Simulation summary

According to r2SCAN, Sr2Al6O11 [Pnnm] has a shear modulus of 71 GPa and a Young's modulus of 178 GPa. At the r2SCAN+rVV10 level, SnHg2SiAs4 [I-4, tetragonal] shows a shear modulus of 29 GPa and a Young's modulus of 75 GPa. At the r2SCAN level, ZnMg3O4 [Pmn21, orthorhombic] shows a shear modulus of 48 GPa and a Young's modulus of 128 GPa. According to r2SCAN, Ni2Hf3Si3 [Cmcm, orthorhombic] has a shear modulus of 103 GPa and a Young's modulus of 258 GPa. At the r2SCAN+rVV10 level, SnZnF4 [P-1, triclinic] shows a shear modulus of 30 GPa and a Young's modulus of 74 GPa. At the r2SCAN+D4 level, HfS2I2 [C2/m] shows a shear modulus of 10 GPa and a Young's modulus of 24 GPa. At the r2SCAN level, Te5O4F22 [I41/a, tetragonal] shows a shear modulus of 4 GPa and a Young's modulus of 9 GPa. According to r2SCAN, Al4Co2Mn [R-3m, rhombohedral] has a shear modulus of 92 GPa and a Young's modulus of 227 GPa. According to r2SCAN, InZnTi2 [P4/mmm, tetragonal] has a shear modulus of 66 GPa and a Young's modulus of 163 GPa. According to r2SCAN, In8Co [P-62m, hexagonal] has a shear modulus of 17 GPa and a Young's modulus of 46 GPa. As measured, MoS2 (phase not stated) has a Young's modulus of 270 GPa (ultrathin 2D layer). At the r2SCAN+rVV10 level, 1T-MoS2 [P-3m1] shows a shear modulus of 38 GPa and a Young's modulus of 92 GPa. According to r2SCAN+rVV10, orthorhombic YLaO3 [Pnma, orthorhombic] has a shear modulus of 66 GPa and a Young's modulus of 173 GPa. At the r2SCAN level, Sr2RhO4 [I41/acd] shows a shear modulus of 59 GPa and a Young's modulus of 153 GPa. At the r2SCAN+rVV10 level, In2Ag2SiSe6 [Cc, monoclinic] shows a shear modulus of 17 GPa and a Young's modulus of 44 GPa. At the r2SCAN level, Zn2ZrO4 [C2/m] shows a shear modulus of 46 GPa and a Young's modulus of 122 GPa. According to r2SCAN, LaCoAl4 [Pmma] has a shear modulus of 65 GPa and a Young's modulus of 156 GPa. At the r2SCAN level, CoV [Pm-3m, cubic] shows a shear modulus of 105 GPa and a Young's modulus of 270 GPa. According to r2SCAN, BeCaGe [P-6m2, hexagonal] has a shear modulus of 51 GPa and a Young's modulus of 120 GPa. According to r2SCAN+rVV10, Cd4MgTeS4 [I-4, tetragonal] has a shear modulus of 16 GPa and a Young's modulus of 45 GPa. At the r2SCAN level, hP12-WB2 [P63/mmc, hexagonal] shows a shear modulus of 238 GPa and a Young's modulus of 578 GPa. At the r2SCAN+rVV10 level, Bi2PdK2 [Cmcm, orthorhombic] shows a shear modulus of 11 GPa and a Young's modulus of 27 GPa. At the r2SCAN+rVV10 level, La3InTe6 [P21212] shows a shear modulus of 24 GPa and a Young's modulus of 62 GPa. At the r2SCAN+U level, V2In2O7 [Fd-3m, cubic] shows a shear modulus of 66 GPa and a Young's modulus of 179 GPa. At the r2SCAN level, Ga9Ni2Tm3 [Immm, orthorhombic] shows a shear modulus of 64 GPa and a Young's modulus of 157 GPa. According to r2SCAN, Mn7Pd9 [I4/mmm] has a shear modulus of 67 GPa and a Young's modulus of 175 GPa. According to r2SCAN, Zn2SnGeN4 [Pmn21] has a shear modulus of 85 GPa and a Young's modulus of 217 GPa. At the r2SCAN level, MnCa6O8 [Fm-3m, cubic] shows a shear modulus of 77 GPa and a Young's modulus of 189 GPa. According to r2SCAN+rVV10, CaFe2O4-type In2SrO4 has a shear modulus of 73 GPa and a Young's modulus of 190 GPa. According to r2SCAN, IrSbTe [P213, cubic] has a shear modulus of 89 GPa and a Young's modulus of 218 GPa. At the r2SCAN level, Tb2SbO2 [I4/mmm, tetragonal] shows a shear modulus of 37 GPa and a Young's modulus of 97 GPa. According to r2SCAN, Au3Rb2Sb4 [Fmmm, orthorhombic] has a shear modulus of 5 GPa and a Young's modulus of 13 GPa. At the r2SCAN+U level, MoCu2O5 [C2/m, monoclinic] shows a shear modulus of 23 GPa and a Young's modulus of 62 GPa.